Computed values

| Formula | Space group | Theory | ΔE_f [eV/atom] |
|---|---|---|---|
| FeMnKF7 | C2/c | r2SCAN+U | -2.78 |
| PdRh2ScB | Pmma | r2SCAN | -0.79 |